Within PBEsol+DMFT, TiInSeS [R3m] is found to have a largest long-lived d-shell local moment in the paramagnetic state of 0.203 Bohr magnetons, a max. instantaneous d moment of 1.528 Bohr magnetons and a quasiparticle mass enhancement 1/Z of 1.167. LaCo4Ga [Cmmm] was studied in PBEsol+DMFT, where its largest long-lived d-shell local moment in the paramagnetic state equals 0.853 Bohr magnetons, its max. instantaneous d moment equals 1.616 Bohr magnetons and its quasiparticle mass enhancement 1/Z equals 2.542. Within PBEsol+DMFT, YFeC [P4/nmm] is found to have a largest long-lived d-shell local moment in the paramagnetic state of 0.257 Bohr magnetons, a max. instantaneous d moment of 1.714 Bohr magnetons and a quasiparticle mass enhancement 1/Z of 1.234. Within PBEsol+DMFT, SbAuNiSn [P3m1] is found to have a largest long-lived d-shell local moment in the paramagnetic state of 0.054 Bohr magnetons, a max. instantaneous d moment of 0.952 Bohr magnetons and a quasiparticle mass enhancement 1/Z of 1.107. Within PBEsol+DMFT, ZrTiC2 [P4/mmm] is found to have a largest long-lived d-shell local moment in the paramagnetic state of 0.050 Bohr magnetons, a max. instantaneous d moment of 1.484 Bohr magnetons and a quasiparticle mass enhancement 1/Z of 1.025. Within PBEsol+DMFT, B31 nickel monosilicide (+3% biaxial strain parallel to (001)) is found to have a largest long-lived d-shell local moment in the paramagnetic state of 0.027 Bohr magnetons, a max. instantaneous d moment of 0.977 Bohr magnetons and a quasiparticle mass enhancement 1/Z of 1.115. Within PBEsol+DMFT, MoPt2Se4Te2 [P-3m1] is found to have a largest long-lived d-shell local moment in the paramagnetic state of 2.327 Bohr magnetons and a max. instantaneous d moment of 2.739 Bohr magnetons. RhSn2 [I4/mcm] was studied in PBEsol+DMFT, where its largest long-lived d-shell local moment in the paramagnetic state equals 0.049 Bohr magnetons, its max. instantaneous d moment equals 1.151 Bohr magnetons and its quasiparticle mass enhancement 1/Z equals 1.057. MnRu2Sn [P4/mmm] was studied in PBEsol+DMFT, where its largest long-lived d-shell local moment in the paramagnetic state equals 3.519 Bohr magnetons and its max. instantaneous d moment equals 3.707 Bohr magnetons. PtNiSi [P42/mmc] was studied in PBEsol+DMFT, where its largest long-lived d-shell local moment in the paramagnetic state equals 0.047 Bohr magnetons, its max. instantaneous d moment equals 0.983 Bohr magnetons and its quasiparticle mass enhancement 1/Z equals 1.139. Within PBEsol+DMFT, Au3VTe4 [P-43m] (constrained to the Ag3VTe4 lattice) is found to have a largest long-lived d-shell local moment in the paramagnetic state of 0.237 Bohr magnetons and a max. instantaneous d moment of 1.894 Bohr magnetons. Within PBEsol+DMFT, TiIr [Cmmm] is found to have a largest long-lived d-shell local moment in the paramagnetic state of 0.097 Bohr magnetons, a max. instantaneous d moment of 1.567 Bohr magnetons and a quasiparticle mass enhancement 1/Z of 1.114. Within PBEsol+DMFT, Zr4CoAg [P4/mmm] is found to have a largest long-lived d-shell local moment in the paramagnetic state of 0.648 Bohr magnetons, a max. instantaneous d moment of 1.542 Bohr magnetons and a quasiparticle mass enhancement 1/Z of 1.578. Within PBEsol+DMFT, C54-titanium disilicide (-1% biaxial strain parallel to (010)) is found to have a largest long-lived d-shell local moment in the paramagnetic state of 0.064 Bohr magnetons, a max. instantaneous d moment of 1.639 Bohr magnetons and a quasiparticle mass enhancement 1/Z of 1.092. TiPt2Se4Te2 [P-3m1] was studied in PBEsol+DMFT, where its largest long-lived d-shell local moment in the paramagnetic state equals 0.286 Bohr magnetons, its max. instantaneous d moment equals 1.487 Bohr magnetons and its quasiparticle mass enhancement 1/Z equals 1.243. Within PBEsol+DMFT, TaVCN [P63mc] is found to have a largest long-lived d-shell local moment in the paramagnetic state of 0.240 Bohr magnetons, a max. instantaneous d moment of 1.776 Bohr magnetons and a quasiparticle mass enhancement 1/Z of 1.262.